Simulation summary

## aluminum orthophosphate (I-4), silicon on the phosphorus site, 1-in-5 replacement
DFT-PBEsol results
lattice parameter a: 5.138 angstrom
c: 7.524 angstrom
⟨d$_{NN}$⟩ (dopant site, 4-fold coordination): 1.618 angstrom
relative variation of the volume per atom: 4.928 %

## W$_{3}$GeSi$_{5}$ (Fmm2), indium on the silicon site (next to 1 Ge, 4 Si and 5 W), with 20% indium
DFT-r2SCAN results
lattice parameter a: 4.649 angstrom
b: 13.94 angstrom
c: 8.174 angstrom
⟨d$_{NN}$⟩ (dopant site, 10-fold coordination): 2.729 angstrom
relative variation of the volume per atom: 7.546 %